substitutional Sc at the Σ5(310)[001] symmetric tilt grain boundary in fcc Cu (40-site bicrystal, 3.6 Å wide at its narrowest, GBs every 12 Å, one Sc atom per 0.20 nm² of GB, strained along the GB normal at 0 K with lateral lattice constants fixed, ε = 0 at the pristine bicrystal length, positive = tensile) was studied in DFT (r2SCAN), where its σ_n at ε = 18% equals 17.6 GPa, its σ_n at ε = 21% equals 18.5 GPa and its σ_n at ε = 22.5% equals 18.7 GPa.